Simulation summary

Compound & Symmetry & Theory & Remark & Energy of mixing from KMg3CdP3 and RbMg3CdP3 in the Pmm2 structure [meV/atom] \\
\hline
orthorhombic Cd$_{2}$Mg$_{6}$KRbP$_{6}$ & #42 & SCAN & doubtful: it includes the strain energy of another functional's geometry & 0.445 \\